First-principles data

Calculations on ordered Sn0.625Ge0.375O [Cm, #8] (at 1 GPa) with rev-vdW-DF2 yield a first-shell O bond distance (max.) of 2.440 Å and a (V − V0)/V0 of -2.872 %.